DFT results

AgMgF3 [R-3c], (11-20) surface, ending in 2 F over F
functional: DFT-r2SCAN
calculated gap at face: 2.46 eV

Sn3As2Te2S4 [R-3m, No. 166]
functional: r2SCAN+rVV10
calculated layer band gap: 0.23 eV
calculated layer least direct gap: 0.41 eV
calculated layer band gap with spin-orbit coupling: 0.17 eV

monoclinic HfO2, W_Hf–Zr_Hf complex
functional: DFT-r2SCAN
metastable transition level above valence band (-1/-2): 4.64 eV

vanadium oxide V2O5 [C2/m, No. 12], Ni_V
functional: r2SCAN+rVV10 with HSE06 band edges
remark: further charges may be stable
zero phonon line (hole capture at charge +1): 2.01 eV
relaxation energy (hole capture at charge +1): 1.31 eV
mean phonon energy (hole capture at charge +1): 53 meV
classical barrier to nonradiative capture (hole capture at charge +1): 0.09 eV

Sr2CrN3 [P-1], (110) surface, ending in Sr over 2 N, from the bulk band edges
functional: DFT-HSE06
remark: The ionisation energy lies outside the usual range, so it may be wrong
electron affinity: -0.11 eV

titanium nickel gallium antimonide Ti2Ni2GaSb [I-42d, No. 122], (101) surface, top layer Ni, then TiSb, Ni and TiGa, from the bulk band edges
functional: DFT-HSE06
electron affinity: 3.78 eV

alpha-Zr2O9P2, (10-1) surface, top layer ZrO3, then O
functional: DFT-r2SCAN
outer atoms move out from slab middle (Zr): -0.38 Å

magnesium zinc selenide MgZn7Se8 [F-43m, No. 216], Zr_Mg
functional: r2SCAN with HSE06 band edges
remark: further charges may be stable
unpaired electrons (charge +2): 0.00
unpaired electrons (charge +1): 1
unpaired electrons (charge 0): 2

lead zirconium titanium oxide Pb3ZrTi2O9 [Cm, No. 8], V_O, 2a position with (x, y, z) = (0.12, 0, 0.66)
functional: r2SCAN with HSE06 band edges
remark: further charges may be stable
emission width at 300 K (hole capture at charge 0): 0.52 eV

holmium iron carbide Ho2FeC4 [Ibam, No. 72], (010) surface, top layer Ho, then C
functional: DFT-r2SCAN
surface energy: 1.01 J/m²

zinc beryllium selenide ZnBe2Se3 [Cc, No. 9], V_Se, 4a position with (x, y, z) = (0.14, 0.1, 0.39)
functional: r2SCAN with HSE06 band edges
remark: further charges may be stable
zero phonon line (electron capture at charge +2): 1.99 eV
relaxation energy (electron capture at charge +2): 0.83 eV
mean phonon energy (electron capture at charge +2): 18 meV
lower bound on the Huang Rhys factor (electron capture at charge +2): 45.0
classical barrier to nonradiative capture (electron capture at charge +2): 0.41 eV
emission peak if radiative (electron capture at charge +2): 1.16 eV

lanthanum yttrium oxide LaY7O12 [C2/c, No. 15], La_Y, 8f site at (0.22, 0.25, 0.72), most favorable growth conditions for the defect
functional: r2SCAN with HSE06 band edges
formation energy with Fermi level in mid gap: 0.18 eV

Zr4CN [I41md], (310) surface, ending in 2 Zr over 2 Zr and CN
functional: DFT-r2SCAN
work function: 3.65 eV

zinc-blende GaP, interstitial B (B_i) diffusion, +1 charge state
functional: DFT-r2SCAN
migration barrier (in all three dimensions): 0.86 eV

potassium gold tin sulfide K2Au2SnS4 [P-1, No. 2], Mn_Sn
functional: r2SCAN+rVV10 with HSE06 band edges
transition level above valence band (+1/0): 0.61 eV
transition level below conduction band (+1/0): 2.06 eV
transition level above valence band (0/-1): 1.20 eV
transition level below conduction band (0/-1): 1.47 eV
transition level above valence band (-1/-2): 2.04 eV
transition level below conduction band (-1/-2): 0.63 eV

Y6Pd2Ag [Immm], neutral Pd vacancy, site 4i at 0 0 0.37, Pd-rich
functional: DFT-r2SCAN
unrelaxed formation energy: 2.37 eV

Mg2SnSe4 [Pnma], (100) surface, ending in Mg over 2 Se
functional: r2SCAN+rVV10
outer atoms move out from slab middle (Mg): -1.57 Å

Sb2Te2S [R-3m, No. 166], S_Sb, at the defect's most favorable μ limit
functional: r2SCAN+rVV10 with HSE06 band edges
formation energy with Fermi level at valence band top (charge +1): 2.04 eV
formation energy with Fermi level at valence band top (charge 0): 1.59 eV
formation energy with Fermi level at valence band top (charge -1): 1.59 eV

Mg2Si2As3P [C2, No. 5], V_P
functional: DD-RSH-CAM
remark: further charges may be stable
transition level above valence band (+3/+1): 0.30 eV
transition level below conduction band (+3/+1): 1.66 eV
transition level above valence band (+1/0): 0.97 eV
transition level below conduction band (+1/0): 0.99 eV
transition level above valence band (0/-1): 1.23 eV
transition level below conduction band (0/-1): 0.73 eV

powellite (MoCaO4), F_O
functional: r2SCAN with HSE06 band edges
remark: further charges may be stable
transition level above valence band (+1/0): 3.56 eV
transition level below conduction band (+1/0): 1.32 eV

calcium nickel phosphide CaNi2P2 [I4/mmm, No. 139], neutral V_Ni, nickel chemical potential at its upper limit
functional: DFT-r2SCAN
formation energy: 0.90 eV

gold vanadium oxide AuVO4 [Cc, No. 9]
functional: r2SCAN+rVV10
exfoliation energy: 20.7 meV/Å²
exfoliation energy: 59 meV/atom
layer ionisation energy: 7.79 eV

RhSbP [P21/c, No. 14], (100) surface, top layer Sb, then Rh, from the bulk band edges
functional: DFT-r2SCAN
ionization potential: 4.90 eV

(Gd0.375Y0.625)2WO6 [P212121, No. 19], disordered solid solution
functional: DFT-r2SCAN
mean nearest neighbour distances (Gd–O): 2.36 Å
mean nearest neighbour distances (Y–O): 2.34 Å